First-principles data

| compound | space group | case | theory | remark | result |
|---|---|---|---|---|---|
| tetragonal Ti₃Te₂ | I4/mmm | - | PET-MAD-S 1.6 (machine-learned potential) | doubtful: it includes the strain energy of another functional's geometry | formation energy -0.6 eV per atom |
| A15 Cr₃Ge | - | gallium dopant on a germanium site, site fraction 1/8 | vdW-DF-cx | - | density of states within about 0.4 eV of the Fermi level 0.754 states/eV per atom |
| trigonal SrRuTeO₆ | P312 | fluorine dopant on an oxygen site, site fraction 1/18 | PBEsol | - | net spin moment of the cell 5 μB; largest spin moment on one atom 1.086 μB |
| GeO2 | C2/m | (001) surface, 10.5 Å film | r²SCAN | - | electron affinity 5.4 eV |